First-principles data

LaInO3 in P63/mmc; PBEsol; lowest zone-center optical phonon frequency (negative if imaginary) 68.63 cm⁻¹
NiPt₂Cu₂Ga in No. 10; r²SCAN; density of states N(E) averaged over approximately EF ± 0.4 eV 0.471 states/eV per atom; largest normal-mode wavenumber at the simulation cell's Brillouin-zone center 248.5 cm⁻¹; E_mix (ref. Ni₃Cu₂Ga and Pt₃Cu₂Ga, both Cmmm) -21.05 meV/atom
Y2Sc2Se3S in Pm, -1% biaxial strain in the (001) plane; PBEsol; calculated band-gap energy 0.00 eV
HgSnBiAs in No. 24; r²SCAN; density of states N(E) averaged over approximately EF ± 0.4 eV 0.179 states/eV per atom; E_mix (ref. HgSnAs₂ and HgSnBi₂, both I-42d) 32.45 meV/atom
caesium telluride in No. 225; PBEsol; formation energy -1.04 eV per atom; vs lab value: Cs2Te (Pnma): formation enthalpy -361.42 kJ/mol (solution calorimetry)
MoN₂F₄ in No. 2; rMS-RPBEl (remark: doubtful: it includes the strain energy of another functional's geometry); formation energy -1.45 eV per atom
GaScIn₂N₄ in No. 8, -2% biaxial strain in the (100) plane; PBEsol; lowest zone-center optical phonon frequency (negative if imaginary) 123.4 cm⁻¹
TaRuRhAl in No. 119; optB88-vdW; density of states N(E) averaged over approximately EF ± 0.2 eV 0.341 states/eV per atom; Fermi velocity averaged over the Fermi surface 5.464 10⁵ m/s
InGa₂AlSbAs₃ in No. 38; PBEsol; formation energy -0.20 eV per atom
Ta4NiAl in I422; HSE06; calculated band-gap energy 0.00 eV
PdPt4Ag4 in I4/mmm; MACE-MPA-0 (machine-learned potential); formation energy 0.03 eV per atom
MgYAl in No. 194; MACE-MPA-0 (machine-learned potential); atomic volume 23.4 Å³ per atom
MgHgBe₂Te₄ in No. 156; PBEsol (remark: without LO-TO splitting); highest phonon wavenumber at q = 0 (without LO–TO splitting) 480 cm⁻¹
Cu₃ScAl₂O₆ in No. 12; HLE16; CBM effective mass 0.64 m_e
Na₂NiZnO₄ in No. 10, +2.4% uniaxial strain along [100]; PBEsol (remark: without LO-TO splitting); highest phonon wavenumber at q = 0 (without LO–TO splitting) 538 cm⁻¹
RhPd₂In₃ in No. 123; rVV10; atomic volume 18.1 Å³ per atom